Calculated properties

We ran Meep, on r2SCAN with the gap of HSE06 on Nd2Mo3O12 [C2/c, No. 15] and found that its wire-grid extinction ratio (ER) at λ = 193 nm is 43.5 dB and its pass-axis transmittance of the wire grid at 193 nm is 27 %. We ran Meep, on r2SCAN with the gap of HSE06 on Li2Er2B2TeO10 [P21/c, No. 14] and found that its wire-grid extinction ratio (ER) at λ = 193 nm is 4.8 dB and its pass-axis transmittance of the wire grid at 193 nm is 72 %. When chalcopyrite magnesium silicon phosphide [I-42d, No. 122] is calculated with Meep, on r2SCAN with the gap of HSE06, the wire-grid extinction ratio (ER) at λ = 193 nm is 23.7 dB and the pass-axis transmittance of the wire grid at 193 nm is 35 %. We ran Meep, on r2SCAN+U with the gap of HSE06 on SrCrO(BO3) [Pnma, No. 62] and found that its wire-grid extinction ratio (ER) at λ = 193 nm is 8.2 dB and its pass-axis transmittance of the wire grid at 193 nm is 59 %. When Mn2Ga3 [I4/mmm, No. 139] is calculated with Meep, on r2SCAN, the wire-grid extinction ratio (ER) at λ = 193 nm is 15.8 dB and the pass-axis transmittance of the wire grid at 193 nm is 32 %. We ran Meep, on r2SCAN with the gap of HSE06 on Er3Fe5O12 [Ia-3d, No. 230] and found that its wire-grid extinction ratio (ER) at λ = 193 nm is 22.1 dB and its pass-axis transmittance of the wire grid at 193 nm is 36 %. When BaCu2S2 [Pnma] is calculated with Meep, on r2SCAN with the gap of HSE06, the wire-grid extinction ratio (ER) at λ = 193 nm is 52.4 dB and the pass-axis transmittance of the wire grid at 193 nm is 27 %. When YIrAl [P-62m, No. 189] is calculated with Meep, on r2SCAN, the wire-grid extinction ratio (ER) at λ = 193 nm is 16.8 dB and the pass-axis transmittance of the wire grid at 193 nm is 28 %. We ran Meep, on r2SCAN+rVV10 on Bi5Se8 [F-43m, No. 216] and found that its wire-grid extinction ratio (ER) at λ = 193 nm is 8.7 dB and its pass-axis transmittance of the wire grid at 193 nm is 24 %. We ran Meep, on r2SCAN+rVV10 with the gap of HSE06 on K4ZnBi2 [C2221, No. 20] and found that its wire-grid extinction ratio (ER) at λ = 193 nm is 1.7 dB and its pass-axis transmittance of the wire grid at 193 nm is 15 %. We ran Meep, on r2SCAN on NaPd6PuO8 [Pm-3, No. 200] and found that its wire-grid extinction ratio (ER) at λ = 193 nm is 25.7 dB and its pass-axis transmittance of the wire grid at 193 nm is 28 %. We ran Meep, on r2SCAN on CuHg2Se3 [Imm2, No. 44] and found that its wire-grid extinction ratio (ER) at λ = 193 nm is 30.2 dB and its pass-axis transmittance of the wire grid at 193 nm is 27 %. We ran Meep, on r2SCAN+rVV10 with the gap of G0W0@r2SCAN on La3O3Se [R-3, No. 148] (gap: G0W0, wavelength: 193, period: 100, width: 30, height: 150) and found that its wire-grid extinction ratio (ER) at λ = 193 nm is 38.1 dB and its pass-axis transmittance of the wire grid at 193 nm is 25 %. We ran Meep, on r2SCAN+D4 with the gap of HSE06 on Ge2Sb2Se5 [P-3m1] and found that its wire-grid extinction ratio (ER) at λ = 193 nm is 5.6 dB and its pass-axis transmittance of the wire grid at 193 nm is 20 %. When Sc2GeO5 [C2/c, No. 15] is calculated with Meep, on r2SCAN+rVV10 with the gap of HSE06, the wire-grid extinction ratio (ER) at λ = 193 nm is 3.7 dB and the pass-axis transmittance of the wire grid at 193 nm is 72 %. When Fe5Ge [P-3m1, No. 164] is calculated with Meep, on r2SCAN, the wire-grid extinction ratio (ER) at λ = 193 nm is 22.3 dB and the pass-axis transmittance of the wire grid at 193 nm is 28 %.